Compound & Symmetry & System & Functional & Remark & Result \\
\hline
Ti3SiC2 & P63/mmc & Mo migration by the interstitial mechanism & r2SCAN meta-GGA & - & Q$_{B}$(Mo, TS) from Bader charge analysis -0.54 e; μ(Mo) at the transition state 0 μ_B; relaxation volume at the saddle point 15.0 Å³; minimum Mo-Si distance at the transition state 2.41 angstrom; minimum Mo-Ti distance at the transition state 2.47 angstrom \\
isolated Ge atom on TiN(111) capped with a complete layer of O on the lattice sites of the next N layer & - & - & r2SCAN+rVV10 & an idealized termination & nearest-neighbor O distance at the saddle point of the minimum-barrier hop 1.89 angstrom; adatom height at the transition state of the easiest hop, relative to the clean surface's outermost atom 1.49 angstrom; Bader charge at the transition state of the lowest-barrier hop 1.34 e; adatom local spin magnetic moment, magnitude, by Hirshfeld analysis at the saddle of the minimum-barrier hop 0.00 μ_B \\
θ-alumina & - & Hf incorporated on the Al sublattice paired with a H interstitial defect, charge +1, spin 1/2, on the Al site with 6 O at a mean 1.93 Å, about Cs symmetry, nucleus: Al with 6 O at 1.82 to 2.02 Å, 4.09 Å from the atom with the most spin, mean of 2 alike & PBEsol on HSE06 geometries & this charge is never the stable one & ²⁷Al quadrupolar coupling constant -4.32 MHz; spin density integrated over the atom's Voronoi cell 0.010 electrons \\
pair of W(110) electrodes separated by amorphous Al$_{2}$O$_{3}$ & - & W atom (bonded to 1 O at 2.10 Å and 8 W at 2.62 to 3.15 Å; in the electrode's outer plane) in a stack & r2SCAN meta-GGA & one small model of the interface; the stack has a lower, rebuilt form & ground-state QTAIM charge of W 0.20 e \\
monoclinic hafnium oxide & - & W incorporated on the Hf sublattice paired with Y incorporated on the Hf sublattice, charge -1, spin 1, about C1 symmetry, nucleus: Hf with 7 O at 2.04 to 2.23 Å, 3.4 Å from the atom with the most spin & DD-PBE0 on HSE06 geometries & - & spin density integrated over the atom's Voronoi cell 0.004 electrons \\
HfSiO$_{4}$/Si(001) interface & - & O atom (bonded to 2 Si at 1.61 to 1.68 Å with an angle of 135°; 1.6 Å from the defect's centre; 0.1 Å into the Si from the interface) at a Si dangling bond (backed by two Si and one O) (charge +1; 1.0 Å into the Si from the interface) in a stack & HSE06 ΔSCF & atoms' shifts narrowly missed their lab check; one small model of the interface; includes this model's interface dipole & O 1s core-level shift with respect to the mean binding energy in the interior of a-HfSiO$_{4}$ without the defect 0.43 eV \\
amorphous InGaO_x (In/Ga = 1/5) & - & O atom (bonded to 3 Ga at 1.87 to 2.00 Å), no defects, quench #3 & r2SCAN with semicore states & such values missed their lab check; a learned potential made the glass & ¹⁷O quadrupole coupling C_Q (eQV_zz/h) 5.17 MHz \\
bare monoclinic ZrO2(001) & - & ordered monolayer of the sulfonic acid C8H18O3S (R-SO3H → RSO3* + H*, R = octyl, H* on a surface anion) & rev-vdW-DF2 & not checked against measurements; the surface may rebuild to a lower form; a small difference, which magnifies errors; at one density or more, includes a rearrangement of the surface & energy change per molecule added on taking the packing density from 2.48 to 3.73 per nm² (negative if energy is released) -3.2 eV \\
A-lanthanum oxide & - & Al incorporated on the La sublattice paired with Hf incorporated on the La sublattice, charge -1, C1 symmetry, local vibrational mode: the 3rd highest of 4 found about its light atoms, mostly of atoms other than the defect's Al & r2SCAN meta-GGA & - & fractional contribution to the kinetic energy of the mode from one oxygen atom located 1.78 Å from the defect aluminum 0.32; fractional contribution to the kinetic energy of the mode from one oxygen atom located 1.79 Å from the defect aluminum 0.28; fractional contribution to the kinetic energy of the mode from one oxygen atom located 1.83 Å from the defect aluminum 0.13; fractional contribution to the kinetic energy of the mode from one oxygen atom located 1.77 Å from the defect aluminum 0.12; fraction of the mode's kinetic energy localized on the defect's Al atom 0.07 \\
O vacancy decorated with 2 H atoms in the interfacial region of HfO$_{2}$ on Si(001) & - & a-HfO$_{2}$, 2.7 Å from interface 1 = upper Si(001) surface in contact with HfO$_{2}$ & HSE06 hybrid DFT & one site in one model; the passivant doesn't stay bonded at the defect & net spin magnetic moment in charge state +4 0.00 μ_B \\
dititanium nitride & P4$_{2}$/mnm, #136 & B interstitial defect, energetically preferred site, relative to α-B (rhombohedral) & PBEsol on rescaled r2SCAN geometries & not checked against measurements & solution energy without ZPE correction 0.55 eV \\
alpha-tin monoxide & - & Na incorporated on the Sn sublattice paired with the O vacancy, charge state +1 & r2SCAN meta-GGA & - & net atomic charge from Bader analysis for one O atom 6.0 Å from the center of the defect -1.32 e \\
ZrSiO4 & I41/amd & F on O's site next to Y on Zr's site, in its lowest form at each charge & DD-r2SCAN & the supercell may bias an open shell's anisotropy; not checked against measurements & lowest principal value of the elastic dipole tensor for q = +1, E$_{F}$ = E$_{VBM}$ (positive = expansive) 12.8 eV; middle principal elastic dipole moment at charge +1, Fermi level at VBM (sign convention: positive expands the crystal) 15.4 eV; maximum principal elastic dipole, charge +1, E$_{F}$ − E$_{VBM}$ = 0 (positive for expansion) 16.0 eV \\
amorphous InZnO_x (In/Zn = 1/3) & - & O atom (neighbours Zn at 1.90 Å (which has 4 O), Zn at 1.94 Å (4 O), Zn at 1.98 Å (4 O), Zn at 2.25 Å (5 O); 2.56 Å from the defect) at interstitial H (charge -1; as H on metal; nearest metals In at 1.8 Å, Zn at 2.5 Å, Zn at 2.6 Å, Zn at 2.7 Å and Zn at 3.2 Å) & r2SCAN meta-GGA & not checked against measurements; a learned potential made the glass; usually not the lowest form at this charge; without the cell's charged background, about 0.2 eV higher per unit of positive charge; with the core hole its sign may differ & initial-state O 1s binding energy relative to the average for oxygen in the defect-free film -0.70 eV; initial-state O 1s core-level shift (CLS) from the same atom's binding energy in the pristine structure -0.93 eV \\
antipolar orthorhombic (Pbca) ZrO2 with Ho on 12.5% of the cation sites and compensating vacancies on 3.12% of the O sites & - & stress-free, one quasi-random Zr28Ho4O62 cell & HSE06 on r2SCAN+rVV10 geometries & not checked against measurements; 4f levels left out & computed bandgap energy (counting any defect levels) 5.22 eV \\
the gas-phase protolysis Sn(NH2)2Cl2 + NH3 → Sn(NH2)3Cl + HCl & - & - & collision-limit rate theory on ωB97M-V//ωB97X-D3(BJ) & this method missed its lab check on rates; no saddle was found, and the real rate may be far lower & log10 rate constant (upper bound, cm3 molecule-1 s-1, 100 °C, high-P limit) -20.9; log10 rate constant (upper bound, cm3 molecule-1 s-1, 200 °C, high-P limit) -18.4; log10 rate constant (upper bound, cm3 molecule-1 s-1, 300 °C, high-P limit) -16.8; log10 rate constant (upper bound, cm3 molecule-1 s-1, 400 °C, high-P limit) -15.7 \\
vanadium carbide & Fm$\bar{3}$m, #225 & under uniaxial tension along [111], all other stress components relaxed & r2SCAN meta-GGA & run without spin, though a magnetic state lies lower at the highest stress; past the first instability in r2SCAN & min. V-C distance at max. stress (neighbors defined at zero strain) 2.25 angstrom; longest V-C distance at maximum stress among pairs that are neighbours in the undeformed lattice 2.25 angstrom \\
the reaction SiI3OCH3* → SiI2OCH3* + I* on Si-terminated HfSi(210) (axes b < c < a) & - & - & rev-vdW-DF2 & this method missed its lab check; it probably has a faster way to split & E$_{TS}$ relative to the gas-phase reactant -2.59 eV \\
hydrogen-passivated Si(100)-2×1 surface with a single H on every dimer atom & - & Mn atom (in C7H9Mn; bonded to 5 C, and to Si of the surface) of the adsorbed product of the step Si-H* + Mn(EtCp)2 → Si-Mn(EtCp)* + EtCpH, at a coverage of 0.85/nm² & PBEsol ΔSCF on r2SCAN+rVV10 geometries & not checked against measurements; the free molecule's spin state is unsure; the product may have lower forms; less sure, as electrons probably drifted into a level that the hole pulls down; about the mean of a spin-split line; less sure for a transition metal in a compound & core-level Mn 2p3/2 binding-energy shift (relative to Mn bonded to 8 C in gaseous Mn(MeCp)(CO)3) -0.96 eV \\
cubic boron arsenide & F$\bar{4}$3m, #216 & Ni incorporated on the B sublattice, lowest-energy structure taken separately for each charge & HSE06 hybrid DFT & not checked against measurements & Ω$_{rel}$ at q = 0 10.6 Å³; dE_f/dε for biaxial strain in the (001) plane, tension positive, q = 0 -147 meV/%; strain derivative of the defect formation energy under uniaxial tension along [110], charge state 0 -72 meV/% \\
Mg in place of one Si atom 4.5 Å below the Si-terminated hexagonal MoSi2(10-11) surface & - & - & BEEF-vdW on rescaled rev-vdW-DF2 geometries & the same calculation in rev-vdW-DF2 missed its lab check on pure metals & substitution energy of Mg for Si relative to bulk Mg and bulk Si 1.37 eV \\
α-cristobalite SiO2(101) with 4.9 NH2 per nm² & - & etch step (*O)3Si(NH2) + H2O(g) → (*O)2Si(NH2)(OH) + *OH (H2O breaking the Si-O back bond), 1.63 nm² cell & transition-state theory on RPBE//r2SCAN+rVV10 & r2SCAN+rVV10 missed its lab check on barriers; the surface is metastable, as it has a lower form & log₁₀ of the barrier-crossing rate (s⁻¹ per free site) from the gas phase at 25 °C and 1 Torr -25.5; log₁₀ of the barrier-crossing rate (s⁻¹ per free site) from the gas phase at 250 °C and 1 Torr -13.8; log₁₀ of the barrier-crossing rate (s⁻¹ per free site) from the gas phase at 600 °C and 1 Torr -7.5 \\
originally adsorbate-free NiSi(010) (space group setting Pnma, shortest cell edge b) after an uptake of 7.1 S atoms/nm² & - & 1.13 nm² supercell & r2SCAN+rVV10 & a rebuilt layer, which a real surface needn't reach; from a provisional projection; the starting surface has a lower form & back-bond strength as mean ICOHP before modification, Ni–Si bonds that stay intact at surface Ni bonding to 1 added S -2.10 eV; average Ni-Si back-bond ICOHP after surface modification (unbroken bonds, surface Ni with 1 added S) -1.98 eV \\
the reaction Al(CH3CH(CH2)CH3)(EtCp)* → Al(EtCp)* + CH3CH(CH2)CH3* on Al-terminated NiAl(100) & - & - & RPBE//rev-vdW-DF2 & an adsorbate's ring lies on the surface, and has nearly left its metal & intrinsic activation energy of the surface step, from the adsorbed reactant 0.88 eV \\
niobium carbide & Fm$\bar{3}$m, #225 & Zn incorporated on the C sublattice, chemical-potential range limited by precipitation of the pure elements or by vacancies forming spontaneously, without other compounds as competing phases & r2SCAN meta-GGA & not checked against measurements & defect formation energy of dissolved Zn, Nb-rich chemical potentials, bulk Zn reference 3.31 eV; defect formation energy of dissolved Zn, C-rich chemical potentials, bulk Zn reference 3.37 eV \\
hydrogen outdiffusion at the ruthenium (10$\bar{1}$0) surface & - & H coverage 14.4 nm⁻² (10 atoms/cell), the most weakly held atom returning from its lowest-energy site at depth ≤2.15 Å to its lowest-energy surface site, the rest remaining adsorbed, no tunneling & r2SCAN+rVV10 + harmonic transition-state theory on rescaled rev-vdW-DF2 geometries and vibrations & not checked against measurements; the saddle leads to a state with another adatom moved & lg(k/s⁻¹) at 200 °C 8.4; lg(k/s⁻¹) at 300 °C 9.2; lg(k/s⁻¹) at 400 °C 9.8 \\
carbon & Fd$\bar{3}$m, #227 & Ge on a lattice site paired with N on a lattice site, lowest-energy structure taken separately for each charge & DD-r2SCAN & - & Ω$_{rel}$ at q = 0 12.3 Å³; lower bound over defect orientations of the formation energy change per unit tensile biaxial strain in the (001) plane, defect charge 0 -693 meV/%; (dE_f/dε_∥)_max over orientations, (001) biaxial strain, tension positive, q = 0 -537 meV/%; lowest slope of formation energy vs. tensile strain among defect orientations, uniaxial stress along [110], charge 0 -434 meV/%; dE_f/dε for uniaxial stress ∥ [110] (ε > 0 in tension, q = 0, max. over orientations) -248 meV/% \\
the reaction CH3OH* → CH3* + OH* on Mo(110) precovered with 10.7 O per nm² & - & 1.12 nm² cell & r2SCAN+rVV10//rev-vdW-DF2 & the same calculation in rev-vdW-DF2 missed its lab check on clean surfaces' barriers; the layer has a lower arrangement that the search missed & intrinsic activation energy of the surface step, from the adsorbed reactant 1.36 eV; reverse activation barrier from the separately adsorbed products 2.90 eV; E$_{TS}$ relative to the gas-phase reactant 0.17 eV; coverage-induced shift of the transition-state energy from its clean-surface value, both relative to the gas phase -0.02 eV \\
the reaction HCHO* → CH2* + O* on Rh(111) precovered with 1.3 hfac per nm² & - & 1.57 nm² cell, hfac: hexafluoroacetylacetonate & r2SCAN+rVV10//rev-vdW-DF2 & not checked against measurements; the slab's lower magnetic state isn't used & ΔE$_{r}$ (each adsorbed species calculated separately) -0.30 eV \\
non-polar orthorhombic (Pbcn) HfO2 with N on 3.12% of the anion sites and compensating vacancies on 1.56% of the O sites & - & lattice-matched to the (001) plane of the polar phase at -2% biaxial strain, in its own lowest-energy orientation, Hf$_{32}$O$_{61}$N$_{2}$ supercell & r2SCAN+rVV10 & not checked against measurements & minimum pseudocubic lattice parameter 4.919 angstrom; b$_{pc}$ (a$_{pc}$ ≤ b$_{pc}$ ≤ c$_{pc}$) 5.123 angstrom; longest pseudocubic lattice parameter 5.711 angstrom \\
GaF$_{3}$ (01$\bar{1}$2) facet at its site of sixfold coordination & - & reaction Ga* + 3 F* + Ga(NMe2)3(g) → Ga vacancy + GaF2(NMe2)(g) + GaF(NMe2)2(g) at a top Ga atom (originally bonded to 6 F), 2.01 nm² supercell & ωB97M-V//r2SCAN+rVV10 & r2SCAN+rVV10 missed its lab check on which materials etch & overall reaction energy per atom removed 3.90 eV \\
Hf on one N site 0.8 Å below the N-terminated ε-TaN(10$\bar{1}$1) surface & - & hafnium relaxes away from the ideal site & r2SCAN+rVV10 on rescaled rev-vdW-DF2 geometries & the same calculation in rev-vdW-DF2 missed its lab check on pure metals; reference state: metastable, as a structure with a displaced host atom lies over 1 eV lower & energy of the impurity at this site relative to the same kind of site 4.8 Å deep (negative means more stable here) -9.06 eV \\